- Sr2Mg2SiGe in P4mm, Pb substituting for Mg, 1 in 8: HISS DOS within ~0.4 eV of E_F 0.186 states/eV per atom
- TaNbMoAl₉ in Fmm2, no. 42: PBEsol DOS within ~0.4 eV of E_F 0.329 states/eV per atom